First-principles data

[HSE06] Mn2TiSe4 (P1, triclinic): highest spin magnetic moment among all atomic sites = 4.545 Bohr magnetons
[HSE12] CaPd2In7 (I4/mmm, tetragonal), (100) surface, 6.9 Å film: DOS within ~0.2 eV of E_F = 0.464 states/eV per atom
[r²SCAN] Ca3InGa (Cmcm): unit-cell edge length a = 5.329 angstrom, b-axis length = 20.89 angstrom, lattice constant c = 5.328 angstrom, ρ_calc = 3.413 g/cm³, average nearest-neighbour interatomic distance = 3.207 angstrom, shortest interatomic distance = 3.182 angstrom
[r²SCAN] HfWSi (Pnma), Re substituting for W, 1 in 8: DOS within ~0.4 eV of E_F = 0.415 states/eV per atom
[PBEsol] Y3Ag2In (P4/mmm, tetragonal), (101) surface, 3.4 Å film: DOS within ~0.2 eV of E_F = 1.365 states/eV per atom
[PBEsol] VAl5 (P6_322, hexagonal), (10-10) surface, 4.2 Å film: DOS within ~0.2 eV of E_F = 0.635 states/eV per atom, highest spin magnetic moment among all atomic sites = 1.858 Bohr magnetons
[PET-OMat-S+D3(BJ) (machine-learned potential)] Na5HCl4 (R-3m, rhombohedral): polycrystalline shear modulus in the Voigt-Reuss-Hill approximation = 15.10 GPa, Young's modulus (Voigt–Reuss–Hill average) = 37.23 GPa, elastic stiffness coefficient c11 = 41.31 GPa, elastic stiffness coefficient c12 = 14.71 GPa, elastic stiffness coefficient c13 = 14.48 GPa, elastic stiffness coefficient c33 = 38.86 GPa
[AM05] In5GeSeS3 (Cm, monoclinic): DOS within ~0.4 eV of E_F = 0.258 states/eV per atom
[HSE06] NaBGeO4 (I-4), (100) surface, 9.6 Å film: surface energy per unit area = 1.5 J/m2
[r2SCAN+SOC] Mg4ZrAg5 (P4/mmm, tetragonal), (110) surface, 8.9 Å film (remark: doubtful: it includes the strain energy of another functional's geometry): surface energy per unit area = 1.1 J/m2
[rev-vdW-DF2] AuAlS2 (C2/c), (001) surface, 8.8 Å film: calculated band-gap energy = 1.9 eV
[PBEsol] CdAl4Sb2As2Se (Pm, monoclinic): ρ_calc = 4.366 g/cm³, average nearest-neighbour interatomic distance = 2.519 angstrom, unit-cell edge length a = 7.272 angstrom, b-axis length = 4.212 angstrom, lattice constant c = 17.37 angstrom, β (conventional cell) = 97.98 degrees